DFT results

compound  symmetry  functional  result
Ta3Nb4  I4/mmm  DFT-r2SCAN  bulk modulus 187 GPa
Au-Sn compound Au2Sn  Pnma, no. 62  DFT-r2SCAN  density of states at the Fermi level with spin-orbit coupling 0.33 per eV per atom
Sr-Pt-Ga compound Sr3Pt4Ga7  C2/m, no. 12  DFT-r2SCAN  reflectance at 450 nm 56 %; reflectance at 550 nm 63 %; reflectance at 633 nm 65 %; reflectance at 650 nm 66 %
VSe2  R-3m  r2SCAN+rVV10  DOS at the Fermi level 0.44 per eV per atom
Ba-Th-Mg-Bi compound Ba2ThMg2Bi4  C2/m, no. 12  r2SCAN+rVV10 shifted to the HSE06 gap  long-wavelength index of refraction 3.88; electronic dielectric constant 15.1; n(589 nm) 4.35; long-wavelength Δn 0.441; refractive-index anisotropy at 589 nm 0.553; direct absorption onset at α = 1 μm⁻¹ 0.45 eV
Sr-In compound Sr3In11  Immm, no. 71  DFT-r2SCAN  strontium 4d density of states at the Fermi energy per eV per strontium atom 0.35; indium 5s density of states at the Fermi energy per eV per indium atom 0.092; indium 5p density of states at the Fermi energy per eV per indium atom 0.28
CaAu2Zn5  Immm  DFT-r2SCAN  ħω_p 5.92 eV; root-mean-square Fermi velocity 8.03 ×10⁵ m/s; interconnect figure of merit ρλ 11.9 ×10⁻¹⁶ Ω m²; minimum unscreened plasma frequency 5.28 eV; largest principal value of ωp 6.29 eV; ρλ product along the best axis 10.4 ×10⁻¹⁶ Ω m²
Ba3SrLa2Te6  C2/m  r2SCAN+rVV10  DOS at the Fermi level 0.40 per eV per atom